Calculated properties

At the r2SCAN level, double perovskite Ba2CoMoO6 shows an E_f of -2.49 eV/atom.

According to LAK, Bi2RuAlO6 in R-3 has a theoretical band gap Eg of 0.00 eV.

At the PET-OMat-S (machine-learned potential) level, InBPSb in R3m shows a min. optical phonon freq. at Γ (imag. as negative) of 71.70 cm^-1.

According to PBEsol, Fe2CoNi intermetallic in P4/mmm (-1% biaxial strain in the (001) plane) has a cell volume per atom of 10.9 A^3/atom.